Computed values

Calculations on In4GaPSb4 [No. 160] with DFT-HSE06 yield a calculated energy band gap of 0.0 eV.
Calculations on strontium magnesium indium germanide (SrMg2InGe) [No. 107] with PBEsol+D3(BJ) yield a calculated energy band gap of 0.0 eV.
With GW (G0W0 from r2SCAN), we obtain for Zn5Te2SSe2 [No. 1] (P1 order with 39% unlike pairs) a calculated energy band gap of 2.4 eV.
With optB88-vdW, we obtain for IrCoNi2Si8 [R-3m] (at 6 GPa) a calculated energy band gap of 0.0 eV.
Calculations on intermetallic PtTi4Al5 [No. 83] (+2.4% uniaxial strain along [001]) with vdW-DF-C09 yield a calculated energy band gap of 0.0 eV.
With MS-PBEl, we obtain for MnHg3Se4 [P-43m] (spins ferromagnetic) a calculated energy band gap of 0.0 eV.
Calculations on Sn3Ti3CoSeS [No. 174] with DFT-r2SCAN yield a calculated energy band gap of 0.0 eV.
Calculations on Au2CdGeS4 [No. 31] with DFT-HSE06 yield a calculated energy band gap of 2.0 eV.
Calculations on C18H4F4N4S4 [No. 2] with DFT (LDA) yield a calculated energy band gap of 1.2 eV.
Calculations on C18H14N2S4 [No. 14] (-1% biaxial strain in the (100) plane) with DD-r2SCANH yield a calculated energy band gap of 3.8 eV.
Calculations on copper tin oxide (CuSnO2) [No. 12] with HISS yield a calculated energy band gap of 2.5 eV.
With DFT-r2SCAN, we obtain for cesium potassium silver antimonide (Cs3KAg2Sb2) [No. 6] a calculated energy band gap of 1.4 eV.
Calculations on indium gallium aluminum arsenide (InGa2Al3As6) [No. 156] (-0.8% uniaxial strain along [11-20]) with DD-r2SCANH yield a calculated energy band gap of 1.4 eV.
With HSE06+D3(BJ), we obtain for C8H5ClN2O6 [No. 2] a calculated energy band gap of 3.8 eV.
Calculations on C20H28Cl2O4 [P21/c] with HSE06+D3(BJ) yield a calculated energy band gap of 5.2 eV.
With GW (G0W0 from r2SCAN), we obtain for Pb4Cd2TeSSe4 [No. 5] (+1.6% biaxial strain in the (100) plane) a calculated energy band gap of 0.9 eV.
Calculations on intermetallic Ag2Pt2Ga [No. 71] (on the lattice of Mg2Pt2Ga) with mBEEF yield a calculated energy band gap of 0.0 eV.
Calculations on C12O12Ru4S4 [No. 217] (at 3 GPa) with GW (G0W0 from PBE) yield a calculated energy band gap of 4.1 eV.
Calculations on lead cadmium tin sulfide (Pb2CdSn3S6) [No. 12] with DFT-HSE06 yield a calculated energy band gap of 0.7 eV.
Calculations on HgN3 [P21/c] with HSE06+D3 yield a calculated energy band gap of 3.5 eV.
Calculations on vanadium niobium hafnium nitride (V3NbHf2N6) [No. 156] with HSE03 yield a calculated energy band gap of 0.0 eV.
Calculations on LaZr2Sn [Cmcm] with r2SCAN+SOC yield a calculated energy band gap of 0.0 eV.
Calculations on Sr2AgO2I [No. 166] with evGW@r2SCAN yield a calculated energy band gap of 5.2 eV.
With r2SCAN+rVV10, we obtain for intermetallic FeCo4Pt [No. 191] (+3% shear strain between [0001] and [11-20]) a calculated energy band gap of 0.0 eV.
Calculations on palladium platinum carbide (Pd2PtC2) [No. 5] (-1.5% biaxial strain in the (010) plane) with DFT-HSE06 yield a calculated energy band gap of 0.0 eV.
With WC, we obtain for yttrium cobalt aluminum silicide (Y3CoAl3Si2) [No. 189] a calculated energy band gap of 0.0 eV.
With BLYP, we obtain for intermetallic SrAu2GaAl [No. 119] a calculated energy band gap of 0.0 eV.
Calculations on C8H26Al2N4 [No. 2] with HSE06+D3 yield a calculated energy band gap of 5.0 eV.
Calculations on Cu2SnTe3 [Cmc21] (+1% biaxial strain in the (001) plane) with DFT-HSE06 (remark: doubtful) yield a calculated energy band gap of 0.4 eV.
Calculations on NaAs3O4Br2 [Amm2] (on the lattice of NaSb3O4Br2) with DD-RSH-CAM+SOC yield a calculated energy band gap of 1.9 eV.
With DFT-HSE06, we obtain for EuFCl [No. 129] a calculated energy band gap of 2.6 eV.
Calculations on intermetallic Y3Ni2MnAl3 [No. 189] (-1.5% biaxial strain in the (0001) plane) with PBEsol+DMFT yield a calculated energy band gap of 0.0 eV.